First-principles data

| compound | system | method | remark | initial-state oxygen 1s core-electron binding energy minus its mean value in the film without defects [eV] | initial-state O 1s core-level shift (CLS) from the same atom's binding energy in the pristine structure [eV] |
|---|---|---|---|---|---|
| a-InGaZnO₄ at a low density of 5.53 g/cm³ | O atom (bonded to 1 In, 1 Ga and 2 Zn; 2.71 Å from the defect) at an O vacancy holding one H (charge +1; as H on metal; the missing O was bonded to 1 Ga and 3 Zn; nearest metals Ga at 1.9 Å, Zn at 2.1 Å, Zn at 2.7 Å, Zn at 3.3 Å and Zn at 3.4 Å) | r2SCAN | not checked against measurements; a learned potential made the glass; without the cell's charged background, about 0.2 eV higher per unit of positive charge; with the core hole its sign may differ | 0.09 | 0.08 |
| amorphous In-Ga-Zn-O (In:Ga:Zn = 10:1:1) | O atom (bonded to 3 In and 1 Zn; 3.47 Å from the defect) at interstitial H (charge -1; as H on metal; nearest metals In at 1.9 Å, In at 2.2 Å, In at 2.6 Å, In at 3.2 Å and In at 3.3 Å) | r2SCAN | not checked against measurements; a learned potential made the glass; usually not the lowest form at this charge; without the cell's charged background, about 0.2 eV higher per unit of positive charge; with the core hole its sign may differ | 0.03 | -0.14 |
| amorphous In-Ga-Zn-O (In:Ga:Zn = 3:2:1) | O atom (bonded to 3 In and 1 Ga; 3.31 Å from the defect) at interstitial H (charge +1; as a hydroxyl; nearest metals Zn at 2.4 Å, Ga at 2.5 Å, In at 2.6 Å, In at 2.9 Å and Ga at 3.0 Å) | r2SCAN | not checked against measurements; a learned potential made the glass; without the cell's charged background, about 0.2 eV higher per unit of positive charge; with the core hole its sign may differ | 0.20 | 0.04 |
| amorphous In-Ga-Zn-O (In:Ga:Zn = 4:2:3) | O atom (bonded to 3 In; 2.54 Å from the defect) at an O vacancy holding two H (charge +2; as one H on metal and a hydroxyl; the missing O was bonded to 4 In; nearest metals In at 2.1 Å, In at 2.3 Å, In at 2.6 Å, In at 2.6 Å and In at 3.3 Å) | r2SCAN | not checked against measurements; a learned potential made the glass; without the cell's charged background, about 0.2 eV higher per unit of positive charge; with the core hole its sign may differ | 0.25 | 0.42 |